DFT results

Compound  Symmetry  System  Method  Remark  Result
magnesium monoxide  Fm-3m, cubic  point defect Bi_Mg, charge +1, no free-carrier scattering, 1e20 defects/cm³  PBEsol (partly with r2SCAN force constants) + T-matrix and Boltzmann transport  the same calculation in r2SCAN missed its lab check on dopants that give free carriers  mean phonon-defect scattering rate τ⁻¹ at 2 THz from the mass perturbation V_M alone 18 ns⁻¹; mean phonon-defect scattering rate τ⁻¹ at 3 THz from the mass perturbation V_M alone 720 ns⁻¹; mean phonon-defect scattering rate τ⁻¹ at 4 THz from the mass perturbation V_M alone 130 ns⁻¹; mean phonon-defect scattering rate τ⁻¹ at 6 THz from the mass perturbation V_M alone 42 ns⁻¹; mean phonon-defect scattering rate τ⁻¹ at 8 THz from the mass perturbation V_M alone 25 ns⁻¹; mean phonon-defect scattering rate τ⁻¹ at 12 THz from the mass perturbation V_M alone 20 ns⁻¹
β-gallium sesquioxide  -  point defect N_O, threefold (two tetrahedral Ga neighbors) O site, charge +1, N relaxed off the site, no free-carrier scattering, 1e20 defects/cm³  PBEsol (partly with r2SCAN force constants) + T-matrix and Boltzmann transport  the same calculation in r2SCAN missed its lab check on dopants that give free carriers; the longest shear waves are probably too slow  mean phonon-defect scattering rate τ⁻¹ at 1 THz from the mass perturbation V_M alone 6.8e-05 ns⁻¹
wurtzite AlN  P63mc  Li on Al's site, neutral, 2 unpaired electrons, 1e20 defects/cm³  r2SCAN + T-matrix and Boltzmann transport  this method missed its lab check; leaves out scattering by the defect's spin or reorientation; the change in the bonds probably reaches beyond the atoms calculated; rough, as its electronic state depends on the k-points  mean phonon-defect scattering rate τ⁻¹ at 2 THz from the mass perturbation V_M alone 0.059 ns⁻¹; mean phonon-defect scattering rate τ⁻¹ at 3 THz from the mass perturbation V_M alone 0.28 ns⁻¹; mean phonon-defect scattering rate τ⁻¹ at 4 THz from the mass perturbation V_M alone 0.86 ns⁻¹; mean phonon-defect scattering rate τ⁻¹ at 6 THz from the mass perturbation V_M alone 4.1 ns⁻¹; mean phonon-defect scattering rate τ⁻¹ at 8 THz from the mass perturbation V_M alone 21 ns⁻¹; mean phonon-defect scattering rate τ⁻¹ at 12 THz from the mass perturbation V_M alone 81 ns⁻¹
alpha-Al2O3  R-3c  K on Al's site, charge -2, K relaxed off the site, no free-carrier scattering, 1e20 defects/cm³  HSE06 (partly with r2SCAN force constants) + T-matrix and Boltzmann transport  the same calculation in r2SCAN missed its lab check on dopants that give free carriers  mean phonon-defect scattering rate τ⁻¹ at 2 THz from the mass perturbation V_M alone 0.016 ns⁻¹; mean phonon-defect scattering rate τ⁻¹ at 3 THz from the mass perturbation V_M alone 0.089 ns⁻¹; mean phonon-defect scattering rate τ⁻¹ at 4 THz from the mass perturbation V_M alone 0.34 ns⁻¹; mean phonon-defect scattering rate τ⁻¹ at 6 THz from the mass perturbation V_M alone 3.8 ns⁻¹; mean phonon-defect scattering rate τ⁻¹ at 8 THz from the mass perturbation V_M alone 19 ns⁻¹; mean phonon-defect scattering rate τ⁻¹ at 12 THz from the mass perturbation V_M alone 15 ns⁻¹
3C-carborundum  -  point defect La_Si, neutral, 1 unpaired electron, 1e20 defects/cm³  r2SCAN + T-matrix and Boltzmann transport  this method missed its lab check; leaves out scattering by the defect's spin or reorientation  mean phonon-defect scattering rate τ⁻¹ at 2 THz from the mass perturbation V_M alone 1.4 ns⁻¹; mean phonon-defect scattering rate τ⁻¹ at 3 THz from the mass perturbation V_M alone 13 ns⁻¹; mean phonon-defect scattering rate τ⁻¹ at 4 THz from the mass perturbation V_M alone 120 ns⁻¹; mean phonon-defect scattering rate τ⁻¹ at 6 THz from the mass perturbation V_M alone 240 ns⁻¹; mean phonon-defect scattering rate τ⁻¹ at 8 THz from the mass perturbation V_M alone 74 ns⁻¹; mean phonon-defect scattering rate τ⁻¹ at 12 THz from the mass perturbation V_M alone 60 ns⁻¹
diamond cubic Si  Fd-3m  Be on Si's site, charge -2, no free-carrier scattering, 1e20 defects/cm³  HSE06 (partly with r2SCAN force constants) + T-matrix and Boltzmann transport  the same calculation in r2SCAN missed its lab check on dopants that give free carriers  mean phonon-defect scattering rate τ⁻¹ at 1 THz from the mass perturbation V_M alone 0.012 ns⁻¹; mean phonon-defect scattering rate τ⁻¹ at 1.5 THz from the mass perturbation V_M alone 0.060 ns⁻¹; mean phonon-defect scattering rate τ⁻¹ at 2 THz from the mass perturbation V_M alone 0.20 ns⁻¹; mean phonon-defect scattering rate τ⁻¹ at 3 THz from the mass perturbation V_M alone 1.2 ns⁻¹; mean phonon-defect scattering rate τ⁻¹ at 4 THz from the mass perturbation V_M alone 7.2 ns⁻¹; mean phonon-defect scattering rate τ⁻¹ at 6 THz from the mass perturbation V_M alone 30 ns⁻¹
zincblende indium monophosphide  F-43m, cubic  point defect S_P, charge +1, no free-carrier scattering, 1e20 defects/cm³  r2SCAN + T-matrix and Boltzmann transport  this method missed its lab check on dopants that give free carriers  mean phonon-defect scattering rate τ⁻¹ at 0.5 THz from the mass perturbation V_M alone 4.5e-06 ns⁻¹; mean phonon-defect scattering rate τ⁻¹ at 1 THz from the mass perturbation V_M alone 9.3e-05 ns⁻¹; mean phonon-defect scattering rate τ⁻¹ at 1.5 THz from the mass perturbation V_M alone 0.00084 ns⁻¹; mean phonon-defect scattering rate τ⁻¹ at 2 THz from the mass perturbation V_M alone 0.0041 ns⁻¹; mean phonon-defect scattering rate τ⁻¹ at 3 THz from the mass perturbation V_M alone 0.0025 ns⁻¹
c-boron nitride  -  point defect Ni_B, neutral, 3 unpaired electrons, 1e20 defects/cm³  PBEsol (partly with r2SCAN force constants) + T-matrix and Boltzmann transport  the same calculation in r2SCAN missed its lab check; leaves out scattering by the defect's spin or reorientation; from a small supercell, whose images affect the defect strongly  mean phonon-defect scattering rate τ⁻¹ at 3 THz from the mass perturbation V_M alone 0.41 ns⁻¹; mean phonon-defect scattering rate τ⁻¹ at 4 THz from the mass perturbation V_M alone 1.6 ns⁻¹; mean phonon-defect scattering rate τ⁻¹ at 6 THz from the mass perturbation V_M alone 16 ns⁻¹; mean phonon-defect scattering rate τ⁻¹ at 8 THz from the mass perturbation V_M alone 170 ns⁻¹; mean phonon-defect scattering rate τ⁻¹ at 12 THz from the mass perturbation V_M alone 130 ns⁻¹; mean phonon-defect scattering rate τ⁻¹ at 16 THz from the mass perturbation V_M alone 70 ns⁻¹